Computed values

Calculations on ZnCd2SeTe2 (Imm2, orthorhombic) with HSE06@PBE yield a calculated min. direct gap of 1.493 eV.
Calculations on Al5V (R-3c, rhombohedral) (+1% (0001) biaxial strain) with PBE yield a density of states within about 0.4 eV of the Fermi energy of 0.382 states/eV per atom, an E(ε) − E(0) of 1.887 meV/atom and a mean in-plane stress σ∥ (positive = tensile) of 1.908 GPa.
With GFN1-xTB (tight binding), we obtain for Bi4Te2Se (R-3m, rhombohedral) (under uniaxial strain of +0.8% in the [1-100] direction) an E(ε) − E(0) of 0.121 meV/atom and an axial stress under uniaxial loading (tensile positive) of 0.195 GPa.
Calculations on Ga4Al4P3As5 (Pm) (-1.6% uniaxial strain along [010]) with PBEsol yield a volume of 21.6 Å³ per atom.